Simulation summary

tetragonal NbVCSi in P4/mmm | MACE-MPA-0 (machine-learned potential) | arithmetic mean of the Voigt and Reuss shear moduli: 82.96 GPa | modulus of elasticity (Hill average): 215.2 GPa | C11: 379.5 GPa | C12: 261.5 GPa | C13: 35.99 GPa | C33: 272.2 GPa
CdHg2Se3 in Imm2 | MACE-MPA-0 (machine-learned potential) | arithmetic mean of the Voigt and Reuss shear moduli: 12.96 GPa | modulus of elasticity (Hill average): 35.01 GPa | Voigt-Reuss-Hill Poisson ratio ν_VRH: 0.350 | longitudinal sound velocity vl (polycrystalline): 2.891 km/s | shear sound speed (polycrystalline): 1.387 km/s | Debye temperature derived from elastic moduli: 148.1 K
hexagonal mercury zinc selenide HgZnSe2 in P63mc | Stillinger-Weber (force field) | arithmetic mean of the Voigt and Reuss shear moduli: 22.50 GPa | modulus of elasticity (Hill average): 59.88 GPa | C11: 100.4 GPa | C12: 47.19 GPa | C13: 38.57 GPa | C33: 84.48 GPa
hexagonal nickel germanide NiGe in P63/mmc | MACE-MPA-0 (machine-learned potential) | arithmetic mean of the Voigt and Reuss shear moduli: 36.82 GPa | modulus of elasticity (Hill average): 100.9 GPa | energy relative to the Pm-3m phase: -227.4 meV atom⁻¹
monoclinic Ga4Al4P7Sb in Pm | PET-MAD-S 1.6 (machine-learned potential) | arithmetic mean of the Voigt and Reuss shear moduli: 44.62 GPa | modulus of elasticity (Hill average): 111.7 GPa
NiCu4 in R-3m | EAM (force field) | arithmetic mean of the Voigt and Reuss shear moduli: 57.53 GPa | modulus of elasticity (Hill average): 151.1 GPa | C11: 236.5 GPa | C12: 96.51 GPa | C13: 75.88 GPa | C33: 245.5 GPa
Pb2TeS in R-3m | PET-OMat-S (machine-learned potential) | arithmetic mean of the Voigt and Reuss shear moduli: 20.84 GPa | modulus of elasticity (Hill average): 53.34 GPa | C11: 67.33 GPa | C12: 23.87 GPa | C13: 32.01 GPa | C33: 53.23 GPa
Ga2Al3As4P in R3m | GFN1-xTB (tight binding) | arithmetic mean of the Voigt and Reuss shear moduli: 30.56 GPa | modulus of elasticity (Hill average): 79.05 GPa | C11: 111.6 GPa | C12: 44.12 GPa | C13: 36.23 GPa | C33: 117.4 GPa
orthorhombic cadmium tungsten carbide Cd2WC2 in Imm2 | MACE-MPA-0 (machine-learned potential) (remark: doubtful: it relaxed to a cell whose proportions differ from the given one's by over 8%) | arithmetic mean of the Voigt and Reuss shear moduli: 19.23 GPa | modulus of elasticity (Hill average): 51.14 GPa | Voigt-Reuss-Hill Poisson ratio ν_VRH: 0.330 | longitudinal sound velocity vl (polycrystalline): 3.122 km/s | shear sound speed (polycrystalline): 1.573 km/s | Debye temperature derived from elastic moduli: 198.6 K
MgCuSSe in P3m1 | MACE-MPA-0 (machine-learned potential) | arithmetic mean of the Voigt and Reuss shear moduli: 10.59 GPa | modulus of elasticity (Hill average): 29.81 GPa | C11: 74.21 GPa | C12: 51.16 GPa | C13: 40.27 GPa | C33: 75.10 GPa
orthorhombic Co-Pt-Ni compound Co2PtNi in Pmmm | PET-OMat-S (machine-learned potential) | arithmetic mean of the Voigt and Reuss shear moduli: 94.57 GPa | modulus of elasticity (Hill average): 241.5 GPa | Voigt-Reuss-Hill Poisson ratio ν_VRH: 0.277 | longitudinal sound velocity vl (polycrystalline): 4.923 km/s | shear sound speed (polycrystalline): 2.736 km/s | Debye temperature derived from elastic moduli: 393.9 K
cubic Pt-Zn compound PtZn2 in Fm-3m | PET-MAD-S 1.6 (machine-learned potential) | arithmetic mean of the Voigt and Reuss shear moduli: 11.08 GPa | modulus of elasticity (Hill average): 32.19 GPa | C11: 127.2 GPa | C12: 105.0 GPa | C44: 11.04 GPa | Voigt-Reuss-Hill Poisson ratio ν_VRH: 0.452
monoclinic Pd4GeSi in C2/m | MACE-MPA-0 (machine-learned potential) (remark: doubtful) | arithmetic mean of the Voigt and Reuss shear moduli: 34.89 GPa | modulus of elasticity (Hill average): 96.02 GPa | Voigt-Reuss-Hill Poisson ratio ν_VRH: 0.376 | longitudinal sound velocity vl (polycrystalline): 4.428 km/s | shear sound speed (polycrystalline): 1.975 km/s | Debye temperature derived from elastic moduli: 261.7 K
tetragonal Mn-Fe compound MnFe4 in I4/mmm | MEAM (force field) (remark: doubtful: it relaxed to a cell whose proportions differ from the given one's by over 8%) | arithmetic mean of the Voigt and Reuss shear moduli: 41.41 GPa | modulus of elasticity (Hill average): 114.6 GPa | C11: 252.2 GPa | C12: 92.66 GPa | C13: 149.1 GPa | C33: 192.1 GPa
monoclinic PdRu3GeSi3 in Pm | SevenNet-l3i5 (machine-learned potential) | arithmetic mean of the Voigt and Reuss shear moduli: 60.78 GPa | modulus of elasticity (Hill average): 163.1 GPa
wurtzite CdTe | DFT (PBE) | arithmetic mean of the Voigt and Reuss shear moduli: 12.92 GPa | modulus of elasticity (Hill average): 34.50 GPa | C11: 53.10 GPa | C12: 28.24 GPa | C13: 22.37 GPa [experimental value: CdTe (F-43m): shear modulus 14.2 GPa, Young's modulus 37.3 GPa]